Crystal & Symmetry & Method & States at the Fermi level [per eV per atom] \\
\hline
monoclinic Cs₂PaPuS₄ & #10 & r2SCAN+rVV10 & 0.51 \\